DFT results

Crystal, Space group, Functional, Net magnetic moment [μB per atom]
Re2Se3Te, P3m1, PBE+D3(BJ), 0.07